Simulation summary

compound & symmetry & system & functional & remark & result \\
\hline
α-quartz silica & P3$_{2}$21, No. 154 & Zr substituting for Si adjacent to the K interstitial (Zr$_\text{Si}$–K$_\text{i}$), charge state +1 & DFT (r2SCAN) & - & Bader charge of one O atom 3.1 Å from the defect center -1.62 e; Bader charge of one O atom 3.3 Å from the defect center -1.62 e; Bader charge of one Si atom 3.5 Å from the defect center 3.23 e; Bader charge of one O atom 3.6 Å from the defect center -1.43 e; Bader charge of one Si atom 3.6 Å from the defect center 3.23 e; Bader charge of one O atom 3.7 Å from the defect center -1.62 e \\
gallium phosphide & - & Nb substituting for Ga (Nb$_\text{Ga}$), charge +1, spin 1/2, about D2d symmetry, nucleus: Ga with 4 P at 2.36 Å, 7.72 Å from the atom with the most spin, mean of 8 alike & hybrid DFT (HSE06) & the isotropic part lacks core polarization & gallium-69 contact hyperfine constant 3.10 MHz; ⁶⁹Ga anisotropic hyperfine parameter b (A∥ = a + 2b) 0.20 MHz \\
gallium arsenide & - & Te substituting for As adjacent to a missing As atom (Te$_\text{As}$–v$_\text{As}$), spin magnetic moments of 1 and 0 μB in charge states +1 and 0, respectively & DFT (r2SCAN) & one charge is never the lowest (negative U); such energies were too low in their lab check & vertical photoluminescence energy for electron capture at charge +1 0.35 eV; optical ionization energy (vertical) for hole detrapping from charge +1 0.60 eV \\
bare θ-TaN(0001), ending in Ta & - & surface Ta atom (bonded to H and 3 N, and to C of the adsorbate; level with the adsorbate-free surface's top heavy atom; one of 2 alike) beside reacted EtSH (split into C2H5 (on Ta), S (on Ta) and H (on Ta)), θ = 1.12 nm⁻² & RPBE ΔSCF on r2SCAN+rVV10 geometries & its lab check passed, but had no case like this; the surface is metastable, as it has a lower form; other products may be lower & XPS chemical shift of Ta 4f7/2 from the substrate component -0.81 eV \\
gaseous Mo(CO)5(thf) & - & name: pentacarbonyl(tetrahydrofuran)molybdenum & ωB97X-D3(BJ) & - & shortest distance from the central molybdenum atom to a ligand carbon atom 1.963 angstrom; maximum centre-to-ligand Mo–C distance 2.051 angstrom; Mo–O distance (center to ligand) 2.282 angstrom; minimum C-Mo-C angle 88 deg; maximum C-Mo-C angle 177 deg; smallest ∠(C–Mo–O) 91 deg \\
amorphous In-Zn-O with In:Zn = 1:3 & - & Zn atom (with a share of the trapped electrons; neighbours O at 1.98, 2.03 and 2.08 Å; nearest metal Zn at 2.49 Å; 2.49 Å from the defect) at interstitial H (charge -1; as a hydroxyl; nearest metals Zn at 2.2 Å, Zn at 2.4 Å, Zn at 2.5 Å, Zn at 2.5 Å and Zn at 2.6 Å) & DFT (r2SCAN) & not checked against measurements; a learned potential made the glass; it may ionize in a larger cell; metals trap two of the electrons, and in HSE06 such forms are almost never as stable as charge +1; without the cell's charged background, about 0.2 eV higher per unit of positive charge; with the core hole its sign may differ & Zn 1s binding energy shift in the initial-state approximation, relative to the Zn mean in the pristine film 0.88 eV; initial-state Zn 1s core-level binding energy shift relative to the same atom in the defect-free structure 0.52 eV \\
F-covered monoclinic HfO$_{2}$($\bar{1}$11), 18.3 F atoms/nm² & - & reaction Hf(HCOO)* + 3 F* → Hf vacancy + HfF3(HCOO)(g) at a top Hf atom (originally bonded to 6 F; already out on the surface, 6.3 Å from its lattice site), reconstructed surface, 1.31 nm² cell & ωB97M-V//r2SCAN+rVV10 & not checked against measurements; includes a rearrangement of the surface; the surface has many rebuilt forms, and lower ones may exist; the surface is metastable, as it has a lower form & desorption energy of the volatile etch product 3.19 eV \\
amorphous In-Zn-O with In:Zn = 1:2 & - & In atom (bonded to 5 O; 2.86 Å from the defect) at an O vacancy (charge +2; the missing O was bonded to 1 In and 3 Zn; nearest metals Zn at 2.0 Å, Zn at 2.1 Å, Zn at 2.5 Å, In at 2.8 Å and In at 2.9 Å) & DFT (r2SCAN) & such values missed their lab check, which had only other elements; a learned potential made the glass; includes a lasting rearrangement of the glass; the sign means little, as η is near 1 & quadrupole coupling constant C_Q of ¹¹⁵In -161 MHz; asymmetry parameter of the nuclear quadrupole interaction 0.93 \\
vapor-phase ligand metathesis of ZrCl$_{4}$ with GeH$_{4}$ giving ZrHCl$_{3}$ and GeH$_{3}$Cl & - & - & ωB97M-V//ωB97X-D3(BJ) & not checked against measurements & Δ‡H at 298 K (singlet PES, referenced to separated reactants) 139.0 kJ mol⁻¹ \\
GeS$_{2}$ with an amorphous structure & - & one HF molecule, at one cell's lowest site, centred 3.04 Å from the nearest atom of the undisturbed glass, closest contacts H to S 2.14 Å and H to Ge 3.05 Å & r2SCAN on r2SCAN+rVV10 geometries & not checked against measurements; a learned potential made the glass & insertion energy (from the gas phase, negative when bound) -0.33 eV \\
glassy In$_{2}$O$_{3}$ & - & O atom (of a hydroxyl; neighbours In at 2.21 Å (which has 6 O), In at 2.24 Å (6 O), In at 2.25 Å (6 O); H at 0.969 Å; 0.97 Å from the defect) at two interstitial H from a split H2 (charge 0; as one H on metal and a hydroxyl; the metals nearest to either H are In at 1.7 Å, In at 2.7 Å, In at 2.8 Å, In at 2.9 Å and In at 3.2 Å) & HSE06 ΔSCF on r2SCAN geometries & a learned potential made the glass; includes a lasting rearrangement of the glass & ΔBE(O 1s) relative to the O mean in the defect-free film 1.92 eV \\
GeSe$_{2}$ with an amorphous structure & - & reaction Ge-Se + HCl → Ge-Cl + H-Se of one molecule with one Ge-Se bond, attack on the Ge of an GeSe3 unit at one 2.5 Å bond chosen for a low saddle point, leaving Se shared by 2 Ge with a bridging angle of 93° & PBE0-D3(BJ) on r2SCAN+rVV10 geometries & not checked against measurements; a learned potential made the glass & insertion energy of the intact molecule from the gas phase to a site beside the bond in the empty glass -0.44 eV \\
AbA BcB-stacked Janus bilayer WSSe (S-W-Se/Se-W-S) & - & 1 GPa out-of-plane compression, bottom-to-top site notation, anions capitalized & rev-vdW-DF2 & not checked against measurements; sensitive to the choice of valence shells & interlayer distance between facing atomic planes 3.114 angstrom \\
fivefold site of ScF$_{3}$(100) & - & reaction Sc* + 3 F* + 2 Hdmae(g) → Sc vacancy + ScF(dmae)2(g) + 2 HF(g) (dmae = 2-dimethylaminoethoxide) at a top Sc atom (originally bonded to 5 F), simulation cell with a 1.62 nm² cross-section parallel to the surface & HSE06-D3(BJ)//r2SCAN+rVV10 & r2SCAN+rVV10 missed its lab check on which materials etch; includes a rearrangement of the surface; the vacancy's form may be peculiar to r2SCAN+rVV10 & energy change of the overall reaction per etched atom 5.24 eV \\
Ce-substituted ZrO$_{2}$ with the tetragonal P42/nmc structure and an Ce cation fraction of 12.5% & - & epitaxial constraint: polar phase (001), biaxial strain +2%, orientation of lowest energy for this phase, 1 SQS, Zr$_{28}$Ce$_{4}$O$_{64}$ & HSE06 on r2SCAN+rVV10 geometries & not checked against measurements; the tetragonal cell is distorted, and is tetragonal only on average & highest occupied state relative to that of the polar Pca2_1 film (anion alignment) -0.07 eV; conduction-band offset relative to the polar Pca21 film (anion-aligned) 0.20 eV \\
CH$_{3}$N(C)CHCHO/Co(0001) & - & - & rev-vdW-DF2 & - & d$_{min}$(C–Co), adsorbate C to surface Co 1.85 angstrom; d$_{min}$(O–Co), adsorbate O to surface Co 1.95 angstrom; longest C-N bond length in the adsorbate 1.47 angstrom; C–C bond distance in the adsorbate 1.36 angstrom; intra-adsorbate C–O bond length 1.35 angstrom \\